Simulation summary

compound	space group	case	method	remark	E_form [eV/atom]
W4Mo2Ir3Ag3	Pm	-	DFT-PBEsol	-	0.20
trigonal EuIr₂P₂	#154	-	PBE+U	-	-0.93
Tl3As5O9	P31m	-	DFT-PBE	-	-1.10
trigonal AgAlTi	#156	-	DFT-PBEsol	-	-0.08
cubic Co₇Ge₆Zr₄	#229	-	DFT-PBE	doubtful: it includes the strain energy of another functional's geometry	-0.58
monoclinic ReSnTe₆Ti	#8	-	DFT-PBE	-	-0.23
hexagonal Hf₂MoN₄Zr	#187	P6̄m2 ordered phase, 14% dissimilar pairs	PET-OMAD-S (machine-learned potential)	-	-1.28
orthorhombic Si₄TiV₂W	#25	-	WC	doubtful: it includes the strain energy of another functional's geometry	-0.38